DFT results

Within HSE06 on r2SCAN geometries, interstitial H (charge 0; with a neutral H atom or a hole on O) in amorphous InGaZnO4 (a-InGaZnO4) (remark: not checked against measurements; a learned potential made the glass; such forms are almost never the stable ones; some sites aren't minima in HSE06; most sites ionize in HSE06) is found to have a σ of the entire EPR pattern (In, Ga and H hfs), avg. of 17 sites of 21.0 mT, a square root of the second central moment of the full In, Ga and H EPR hyperfine pattern, minimum over 17 sites of 11.4 mT, a total In, Ga and H hyperfine broadening of the ESR signal (1σ), highest of 17 sites of 32.9 mT and a SD (1σ) of the rms width of the whole EPR hyperfine pattern (In, Ga and H nuclei, 17 sites) of 4.7 mT.